Simulation summary

Ti4Ru2NiAl9 (P4mm), Mn substituting for Ti (site 4 of 4), 1 in 8
functional: r2SCAN meta-GGA
lattice parameter along the a axis: 3.936 Å
unit-cell parameter c: 15.14 Å
average of the 12 shortest interatomic distances from the doping site: 2.718 Å
ΔV<sub>atom</sub>/V<sub>atom</sub>: -0.608 %

Na3GaF6 (R-3), Ge substituting for Ga, 1 in 4
functional: HSE06 hybrid DFT
remark: doubtful: it includes the strain energy of another functional's geometry
ΔE<sub>sub</sub>: 3.21 eV

magnesium hafnate (R-3), neutral Va<sub>Hf</sub> center, 40 atoms/cell
functional: DFT-LDA
total magnetization of the cell: 4 Bohr magnetons
maximum local spin moment: 0.547 Bohr magnetons

Al1 Au2 Mn1 (P4/mmm), neutral Va<sub>Au</sub> center, 32-atom host supercell, chemical potentials taken from the elemental phases
functional: r2SCAN meta-GGA
remark: not the ground state
formation energy E<sub>f</sub>: 0.84 eV

Ag1 Ir1 Ni6 (Fmmm)
functional: PBEsol+DMFT
maximum dynamically screened moment of a d shell in the paramagnetic state: 0.331 Bohr magnetons
max. d-shell μ<sub>inst</sub>: 1.048 Bohr magnetons
quasi-particle mass in units of the bare band mass: 1.996

Ag2 S3 Sb1(100) (Imm2), slab thickness = 9.2 Å
functional: r2SCAN meta-GGA
average nearest-neighbor distance ⟨d<sub>NN</sub>⟩: 2.402 Å
slab thickness d between the centres of the outermost atoms: 7.595 Å
minimum interatomic distance: 2.321 Å

La1 Mg10 Pd2 (P-1), neutral Va<sub>Mg</sub> center (10-fold site), 26 atoms/cell
functional: r2SCAN+SOC
density of electronic states g(E) within roughly 0.4 eV on either side of the Fermi level: 0.518 states/eV per atom

Ti4C2GeSn (P-6m2), (11-20) surface, 7.8 Å film
functional: r2SCAN meta-GGA
vacuum work function: 3.62 eV

Co1 Cu1 Mg1 O3 (Pmn2<sub>1</sub>)
functional: r2SCAN meta-GGA
remark: doubtful: the cell and its end members may not have kept one structure
enthalpy of mixing ΔH<sub>mix</sub> from the Pmmn end members MgCu<sub>2</sub>O<sub>3</sub> and MgCo<sub>2</sub>O<sub>3</sub>: 15.85 meV per atom

Ca2AsH (Cmcm), Pb substituting for Ca (12-fold site), 1 in 16
functional: optB88-vdW
remark: doubtful: it includes the strain energy of another functional's geometry
ΔE<sub>sub</sub>: 2.80 eV

SiO2 (P6322), Nb substituting for Si, 1 in 12
functional: HSE06 hybrid DFT
remark: doubtful: it includes the strain energy of another functional's geometry
ΔE<sub>sub</sub>: 2.33 eV

Ag1 Pd4 (R-3m)
functional: DFT (PBEsol)
density of electronic states g(E) within roughly 0.2 eV on either side of the Fermi level: 1.627 states/eV per atom

Co4 Fe1 Mn3 (Pmm2)
functional: DFT-LDA
remark: doubtful
total magnetic moment per atom: 0.18 μB/atom

CrRu3 (P63/mmc)
functional: HSE06 hybrid DFT
stiffness matrix element C33: 640.7 GPa
stiffness matrix element C44: 184.9 GPa
VRH Poisson's ratio: 0.274
longitudinal wave speed c<sub>L</sub> in a polycrystal: 7.120 km/s
S-wave velocity of the polycrystalline material: 3.974 km/s
elastic Debye temperature θ<sub>D</sub>: 563.8 K

Fe5 Rh1(100) (C2/m), slab thickness = 17.2 Å
functional: r2SCAN meta-GGA
average nearest-neighbor distance ⟨d<sub>NN</sub>⟩: 2.481 Å
slab thickness d between the centres of the outermost atoms: 15.95 Å
minimum interatomic distance: 2.419 Å

Pb7S3Se3Te (Cm), neutral Te-on-Pb antisite (site 3 of 7), 42-atom cell, from the pure elements
functional: r2SCAN meta-GGA
formation energy E<sub>f</sub>: 2.37 eV

Se1 Sn6 Te4 (C2)
functional: r2SCAN meta-GGA
remark: doubtful: the cell and its end members may not have kept one structure
enthalpy of mixing ΔH<sub>mix</sub> from the C2/m end members Sn<sub>6</sub>Se<sub>5</sub> and Sn<sub>6</sub>Te<sub>5</sub>: -1.020 meV per atom

Ga1 N8 Sc6 Y1 (Pmm2), neutral Va<sub>Sc</sub> center (site 3 of 6), 32 atoms/cell
functional: r2SCAN meta-GGA
remark: doubtful: the moment doesn't fit the electron count, so bands are partly filled on this k-mesh
computed max. energy gap near E<sub>F</sub>: 0.768 eV
computed energy gap between occupied and unoccupied states: 0.000 eV

C2 Ge1 In1 Mo4 (P-6m2), N<sub>C</sub> center, site fraction 1/8
functional: DFT-LDA
remark: doubtful: it includes the strain energy of another functional's geometry
ΔE<sub>sub</sub>: -0.73 eV

Al1 Cu4 Sc5 (P4/mmm)
functional: r2SCAN+D3(BJ)-ATM
computed bandgap energy: 0.00 eV

As1 Ga4 P2 Sb1 (Pm), neutral Sb<sub>As</sub> center, 32 atoms/cell
functional: r2SCAN meta-GGA
computed max. energy gap near E<sub>F</sub>: 0.305 eV
computed energy gap between occupied and unoccupied states: 0.305 eV

C-type lutetium pyrosilicate, In<sub>Si</sub> center, site fraction 1/8
functional: HSE06 hybrid DFT
lattice parameter along the a axis: 6.740 Å
length of lattice vector b: 8.999 Å
unit-cell parameter c: 4.829 Å
average of the 4 shortest interatomic distances from the doping site: 2.001 Å
ΔV<sub>atom</sub>/V<sub>atom</sub>: 3.076 %

Ag1 Au1 Pd1 Sc1 (I-4m2)
functional: r2SCAN meta-GGA
lattice parameter along the a axis: 4.066 Å
unit-cell parameter c: 8.223 Å

monoclinic zinc tungstate, Sb<sub>Zn</sub> center, site fraction 1/4
functional: HSE06 hybrid DFT
total magnetization of the cell: 1 Bohr magnetons
maximum local spin moment: 0.173 Bohr magnetons

Br3 Cl1 Mg1 Rb2(100) (Immm), slab thickness = 12.5 Å
functional: HSE06 hybrid DFT
average nearest-neighbor distance ⟨d<sub>NN</sub>⟩: 2.841 Å
slab thickness d between the centres of the outermost atoms: 10.67 Å
minimum interatomic distance: 2.416 Å

Cu2GeSTe2 (Cm), neutral Ge vacancy, 30-atom cell, from the pure elements
functional: BEEF-vdW
remark: doubtful: it includes the strain energy of another functional's geometry
formation energy E<sub>f</sub>: 0.67 eV

Cd2 Hg1 S2 Te1 (I-4m2)
functional: DFT (PBEsol)
modulus of rigidity (Hill average): 15.11 GPa
VRH Young's modulus: 41.39 GPa
stiffness matrix element C11: 81.98 GPa
stiffness matrix element C12: 32.34 GPa
stiffness matrix element C13: 46.49 GPa
stiffness matrix element C33: 61.84 GPa

Ge2 Ir2 Sr1(100) (I4/mmm), slab thickness = 8.4 Å
functional: HISS
remark: doubtful: it includes the strain energy of another functional's geometry
surface energy σ: 1.50 J/m2

Co2 Ga4 Ir1 Ni1 (R-3m)
functional: r2SCAN meta-GGA
cell volume per atom: 12.5 Å^3/atom

Ga1 O4 Sc1 Zn1 (Imma), Cd<sub>Ga</sub> center, site fraction 1/4
functional: r2SCAN meta-GGA
ΔE<sub>sub</sub>: 3.95 eV

Ti5NbAl6 (Immm), Zn substituting for Al (next to 4 Al, 2 Nb and 6 Ti), 1 in 18
functional: r2SCAN meta-GGA
lattice parameter along the a axis: 3.968 Å
length of lattice vector b: 8.159 Å
unit-cell parameter c: 11.92 Å
average of the 12 shortest interatomic distances from the doping site: 2.837 Å
ΔV<sub>atom</sub>/V<sub>atom</sub>: -0.305 %

skutterudite EuFe<sub>4</sub>Sb<sub>12</sub>, Mn<sub>Fe</sub> center, site fraction 1/8
functional: r2SCAN meta-GGA
remark: not the ground state; doubtful: the cells may be in different spin or electronic states, so their differences needn't come from the stated change
ΔE<sub>sub</sub>: -1.02 eV